PBEsol ΔSCF on r2SCAN+rVV10 geometries run on bare (010) surface of NiSi (space group Pnma, b < a and b < c), Si atom (bonded to 3 N, and to Ni of the surface) of intact adsorbed SiH(NMe2)3, areal coverage of 0.89 per square nanometer (remark: not checked against measurements; the thin slab distorts; the surface is metastable, as it has a lower form; at best metastable, as a reacted form is lower) finished: core-level Si 2p3/2 binding-energy shift (relative to Si bonded to H and 3 N in gaseous SiH(NMe2)3, after adding the adsorbate-free surface's work function) = 0.05 eV
r2SCAN ΔSCF on r2SCAN+rVV10 geometries run on F-terminated amorphous Al2O3 (7.2 F nm⁻²), Si atom (bonded to 3 H and N; one of 3 alike) of intact adsorbed trisilylamine, areal coverage of 0.90 per square nanometer (remark: not checked against measurements; one small patch, and a learned potential made the glass; the surface is metastable, as it has a lower form) finished: ΔBE(Si 2p3/2) vs. Si bonded to 3 H and N in SiH3(NSi2H6)(g) = 0.75 eV, initial-state part of the Si 2p3/2 shift (relative to Si bonded to 3 H and N in gaseous SiH3(NSi2H6)) = 1.61 eV, final-state (screening) part of the Si 2p3/2 shift (relative to Si bonded to 3 H and N in gaseous SiH3(NSi2H6)) = -0.86 eV